Calculated properties

crystal; symmetry; system; theory; remark; result
HfF4(100) facet; -; "ligand transfer F* + BCl3 → Cl* + BFCl2, which hands Cl to a top Hf atom (originally bonded to 6 F; already with 1 Cl in place of as many F), 1.52 nm² cell"; ωB97M-V//r2SCAN+rVV10; "r2SCAN+rVV10 missed its lab check on barriers; a more strongly bound state lies off this path; no saddle was found"; effective barrier including desorption, defined as the largest rise from any state to a later state 0.51 eV
wurtzite AlN; P63mc; Co on Al's site, charge +1, 5 unpaired electrons; PBEsol; -; "Co–N distance to the 3 nearest N neighbors 1.89 Å; Co–N bond-stretching force constant (3 nearest N neighbours) 8.6 eV/Å²; interatomic distance r(Co–N) to the 4th closest N atom 1.90 Å; k_stretch(Co–N) for the 4th nearest N 7.7 eV/Å²"
aqueous cleavage of the Ge-O bond of GeH(GeH3)2-OH (a cluster model of germanium) by water; -; 3 further explicit waters, in pure water, associative path; ωB97M-V/SMD//B3LYP-D4; "this method missed its lab check; the change with temperature is unreliable"; "overall free-energy barrier ΔG‡ (80 °C, largest climb from the reactants or any earlier minimum) 110.4 kJ mol⁻¹; common logarithm of the transition-state theory (TST) rate per bond per second in pure water at 80 °C -3.5; overall free-energy barrier ΔG‡ (160 °C, largest climb from the reactants or any earlier minimum) 123.5 kJ mol⁻¹; common logarithm of the transition-state theory (TST) rate per bond per second in pure water at 160 °C -1.9"
bare W(110); -; "band of the bend of CH bonded to two C and three W (mixed with the C-C stretch of CH bonded to two C and two W; bend of CH bonded to two C and W; the 2nd highest in wavenumber of 3 such; one mode per cell) at the reacting site after the step RuCp2 → Ru(C5H5)* + C5H5*, 1.1 nm² cell"; PBEsol; "not checked against measurements; the product may have lower forms"; IR band intensity per simulation cell (electric field along the surface normal) 0.5 km/mol
attack of water that breaks the Si–Si bond of the SiGe cluster model Si(OH)3-Si(SiH3)(GeH3)2 in the aqueous phase; -; 3 further explicit waters, in pure water, associative path; PBE0-D3(BJ)/SMD//B3LYP-D4; "this method missed its lab check; in ωB97M-V/SMD it lies below a neighboring minimum, so is no barrier from that side"; ΔG(TS3, H transfer) vs. separated reactants at 25 °C 37.8 kJ mol⁻¹
cleavage of the Al–P bond by aqueous OH⁻ in the AlCl2(H2O)-PH2 cluster model of AlP; -; 3 further explicit waters, etchant at 1 mol/L, hydrolysis; PBE0-D3(BJ)/SMD//B3LYP-D4; "this method missed its lab check; includes the metal's uptake of water; the metal may hold too few waters"; "ΔG of the reactant complex vs. separated reactants (25 °C) -78.8 kJ mol⁻¹; free energy of the activated complex relative to the isolated reactants, Al-P rupture and H transfer, 25 °C -27.2 kJ mol⁻¹; G_rel of the product complex (25 °C, reference: infinitely separated reactants) -141.0 kJ mol⁻¹"
formation of [SiH3(BH3)]⁻ and Si(OH)4 from [Si(OH)3(SiH2BH3)]⁻ and H2O in aqueous solution; -; undissociated molecules at 1 mol/L in pure water, no explicit solvent; DLPNO-CCSD(T)/CBS//B3LYP-D4 plus ωB97M-V/SMD solvation; checked against only a few measurements; reaction free energy at 25 °C -121.9 kJ mol⁻¹
antipolar Pbca phase of HfO2 with Y substituted on 6.25% of the cation sites and 1.56% of the O sites vacant for charge compensation; -; clamped to the polar phase's (001) plane at -3% biaxial strain, in its own lowest orientation, one quasi-random Hf30Y2O63 cell; HSE06 on r2SCAN+rVV10 geometries; not checked against measurements; "highest occupied state relative to that of the polar Pca2_1 film (anion alignment) -0.20 eV; CBM position referenced to the CBM of the polar Pca21 film, using anion alignment 0.32 eV"